At the WC level, a nitrogen atom occupying a sulfur lattice site (N_S) in hexagonal Sc2S in P6_3mc, hexagonal (1 in every 8 substituted) (remark: doubtful: the average over energy may be far from the value at the Fermi level itself, and can even change the other way) shows a density of states within about 0.4 eV of the Fermi energy of 0.908 states/eV per atom.
According to PET-OMAD-S (machine-learned potential), a gallium atom occupying a cadmium lattice site (Ga_Cd) in tetragonal CdGeN2 in I-42d, tetragonal (1 in every 10 substituted) has a ΔE_sub of -0.96 eV.